Task: estimate the SCAN result for tetragonal HfV2WO10 (P4) (under 10 GPa pressure).
Answer: median photon energy of the optical transitions 5.772 eV

Q: What does DFT-r2SCAN give for tetragonal ZrSnSi2O8 (I-4) ((001) biaxial strain, ε = -1.5%)?
A: The median photon energy of the optical transitions is 10.56 eV, the E(ε) − E(0) is 7.046 meV/atom and the half-trace of the in-plane stress tensor (compression negative) is -7.461 GPa.

Task: estimate the DFT-r2SCAN result for NaCdF3 (R3c) (+1% uniaxial strain along [11-20]).
Answer: median photon energy of the optical transitions 12.79 eV, E(ε) − E(0) 0.191 meV/atom and uniaxial stress σ (positive in tension) 0.518 GPa

Task: estimate the DFT-r2SCAN result for rhombohedral lanthanum aluminium oxide (R-3c).
Answer: median photon energy of the optical transitions 9.630 eV

Q: What does r²SCAN+D3(BJ) give for N (P63/mmc) (at 1.5 GPa)?
A: The median photon energy of the optical transitions is 11.75 eV.

Task: estimate the DFT-r2SCAN result for orthorhombic Cu2ZnSiTe4 (Fmm2).
Answer: median photon energy of the optical transitions 3.747 eV

Q: What does HSE06+BSE give for orthorhombic PbBF5 (Pmn2_1) (in the BaBF5 lattice)?
A: The median photon energy of the optical transitions is 8.052 eV.

Task: estimate the HSE06+BSE result for monoclinic SeOCl2 (P2_1/m) (under 2 GPa pressure).
Answer: median photon energy of the optical transitions 7.853 eV

Q: What does TASK give for monoclinic HfZrTiS3Se3 (Cm)?
A: The median photon energy of the optical transitions is 3.759 eV.

Q: What does DFT-PBEsol give for Cd3HgS4 (R3m) (+3% biaxial strain in the (11-20) plane)?
A: The median photon energy of the optical transitions is 4.009 eV, the E(ε) − E(0) is 11.93 meV/atom and the half-trace of the in-plane stress tensor (compression negative) is 2.683 GPa.

Task: estimate the SG4 result for HgBrI (Cmc21).
Answer: median photon energy of the optical transitions 5.335 eV

Task: estimate the DFT-PBEsol result for cubic potassium cadmium trifluoride (in the RbCdF3 lattice).
Answer: median photon energy of the optical transitions 12.06 eV